Simulation summary

Al2PSb (P3m1) was studied in GGA-PBEsol, where its lowest optical phonon at the zone centre (negative if imaginary) equals 62.44 cm⁻¹. Within PET-OMat-S (machine-learned potential), In₃AlAs₃Bi (Amm2, no. 38) (remark: without LO-TO splitting) is found to have a top optical phonon of 278 cm-1. Within GGA-PBE, TiGe (Fm3̄m, no. 225) (keeping the ZrGe lattice) (remark: without LO-TO splitting) is found to have a top optical phonon of 215 cm-1. Within rSCAN, Ti₃Ir₃GeSi₂ (P6̄, no. 174) (+1% equibiaxial strain in (0001)) is found to have a theoretical band gap of 0.00 eV. Sr₂VSnS₆ (P3̄m1, no. 164) was studied in MACE-MPA-0 (machine-learned potential), where its elastic constant C11 equals 47.75 GPa, its elastic constant C12 equals 29.84 GPa, its elastic constant C13 equals 16.79 GPa, its elastic constant C33 equals 56.95 GPa and its elastic constant C44 equals -23.20 GPa. YGaAs₂ (P3m1, no. 156) (at 4 GPa) was studied in GW (G0W0 from PBEsol), where its theoretical smallest direct gap equals 1.182 eV. Within GGA-PBEsol, TaNbC2 (R-3m) (-1.5% uniaxial strain along [1-100]) is found to have a volume of 10.9 Å³/atom. B2 WMo was studied in r²SCAN, where its elastic constant C44 equals 128.1 GPa, its Poisson's ratio (Hill average) equals 0.291, its longitudinal speed of sound in a polycrystal equals 5.769 km/s, its transverse speed of sound in a polycrystal equals 3.131 km/s and its elastic Debye temperature equals 414.1 K.